DFT results

When Bi replacing As (Bi_As) in BaPtAs2O8 (C2/m) (1/6 substitution) is calculated with MACE-MPA-0 (machine-learned potential), the substitutional energy is 2.51 eV.
We ran HSE on Sn replacing Ga (Sn_Ga) in Ir2ZnGa (Fm-3m) (1/8 substitution) and found that its substitutional energy is 0.67 eV.
We ran GGA-PBEsol on Hf replacing Y (Hf_Y) in double perovskite Ba2YOsO6 (1/4 substitution) (remark: not the ground state; doubtful) and found that its substitutional energy is -0.76 eV.
When Zr substituting for W in WRh3 (P63/mmc) (1 in 6) is calculated with HSE, the substitutional energy is -2.23 eV.
We ran PET-MAD-S 1.6 (machine-learned potential) on In replacing Si (In_Si) (site 1 of 2) in HfWSi2C4 (P3m1) (1/8 substitution) and found that its substitutional energy is 2.77 eV.
We ran r²SCAN on Cr replacing Bi (Cr_Bi) in rhombohedral double perovskite Ba2BiTaO6 (1/4 substitution) and found that its substitutional energy is -2.22 eV.
When Pb replacing Ca (Pb_Ca) in CaCu3Se3 (R-3) (1/4 substitution) is calculated with r²SCAN, the substitutional energy is 3.42 eV.
We ran r2SCAN+D3(BJ) on P replacing O (P_O) (site 1 of 2) in Ti2O3 (Immm) (1/27 substitution) and found that its substitutional energy is 5.89 eV.
We ran MACE-MPA-0 (machine-learned potential) on W substituting for Zr (site 1 of 2) in HfZr4C5 (C2/m) (1 in 12) and found that its substitutional energy is 1.66 eV.
When Cd replacing Cu (Cd_Cu) in Pt7Cu (Fm-3m) (1/4 substitution) is calculated with HSE, the substitutional energy is -0.57 eV.
When Bi substituting for Te in Cs2TeO3 (P3) (1 in 6) is calculated with PET-OMat-S (machine-learned potential), the substitutional energy is 1.90 eV.
When Bi substituting for W in WP2 (C2/m) (1 in 12) is calculated with HSE, the substitutional energy is 5.90 eV.